MnPd2Au (space group P4/mmm) by r²SCAN → Pd quadrupolar coupling constant C_Q (absolute value) 69.3 MHz, frequency of the uppermost Pd NQR line 20.7 MHz
Ba2Ta2O7 (space group C2/m) by r²SCAN → Ta quadrupolar coupling constant C_Q (absolute value) 1102 MHz, frequency of the uppermost Ta NQR line 235 MHz
BaScPd (space group P4/nmm) by r²SCAN → Sc quadrupolar coupling constant C_Q (absolute value) 7.36 MHz, frequency of the uppermost Sc NQR line 1.58 MHz, V_zz(Pd) -4.97 ×10²¹ V/m², η of the EFG at Pd 0.00, Pd quadrupolar coupling constant C_Q (absolute value) 79.3 MHz, frequency of the uppermost Pd NQR line 23.8 MHz
KLiNp2Se4 (space group Cmcm) by r2SCAN+rVV10 → Li quadrupolar coupling constant C_Q (absolute value) 0.052 MHz, frequency of the uppermost Li NQR line 0.027 MHz
NaPbCrCl6 (space group P-31c) by r2SCAN+U+rVV10 → Cl quadrupolar coupling constant C_Q (absolute value) 20.5 MHz, frequency of the uppermost Cl NQR line 11.7 MHz
KBeCmF6 (space group P21/m) by r²SCAN → Be quadrupolar coupling constant C_Q (absolute value) 0.086 MHz, frequency of the uppermost Be NQR line 0.049 MHz
TiGe2F8 (space group C2/m) by r2SCAN+U+rVV10 → Ge quadrupolar coupling constant C_Q (absolute value) 95.7 MHz, frequency of the uppermost Ge NQR line 15.9 MHz
Sc3Au4Zn2Ga2 (space group P-3m1) by r²SCAN → Ga quadrupolar coupling constant C_Q (absolute value) 40.0 MHz, frequency of the uppermost Ga NQR line 20.0 MHz
Ti6GaGe (space group P-6m2) by r²SCAN → Ge quadrupolar coupling constant C_Q (absolute value) 9.18 MHz, frequency of the uppermost Ge NQR line 1.53 MHz
La2Ag4InGa3 (space group P-4m2) by r²SCAN → In quadrupolar coupling constant C_Q (absolute value) 174 MHz, frequency of the uppermost In NQR line 29.1 MHz
CaLa2NbO6 (space group R-3) by r²SCAN → La quadrupolar coupling constant C_Q (absolute value) 90.0 MHz, frequency of the uppermost La NQR line 19.3 MHz, V_zz(Nb) -8.52 ×10²¹ V/m², η of the EFG at Nb 0.00, Nb quadrupolar coupling constant C_Q (absolute value) 65.9 MHz, frequency of the uppermost Nb NQR line 11.0 MHz
TiMoGe (space group Pnma) by r²SCAN → Mo quadrupolar coupling constant C_Q (absolute value) 3.32 MHz, frequency of the uppermost Mo NQR line 0.994 MHz, V_zz(Ge) -5.96 ×10²¹ V/m², η of the EFG at Ge 0.08, Ge quadrupolar coupling constant C_Q (absolute value) 28.2 MHz, frequency of the uppermost Ge NQR line 4.71 MHz
MnAm(SeO3)2Cl (space group P-1) by r2SCAN+U → Cl quadrupolar coupling constant C_Q (absolute value) 3.84 MHz, frequency of the uppermost Cl NQR line 2.21 MHz
KInCl4 (space group Pnna) by r2SCAN+rVV10 → In quadrupolar coupling constant C_Q (absolute value) 89.4 MHz, frequency of the uppermost In NQR line 14.9 MHz
CuZnPtO4 (space group Imma) by r2SCAN+U → Zn quadrupolar coupling constant C_Q (absolute value) 2.19 MHz, frequency of the uppermost Zn NQR line 0.589 MHz
Ca2Rh5Ga2Sb (space group P4/mbm) by r²SCAN → Ga quadrupolar coupling constant C_Q (absolute value) 18.0 MHz, frequency of the uppermost Ga NQR line 9.01 MHz, V_zz(Sb) 10.2 ×10²¹ V/m², η of the EFG at Sb 0.00, Sb quadrupolar coupling constant C_Q (absolute value) 133 MHz, frequency of the uppermost Sb NQR line 40.0 MHz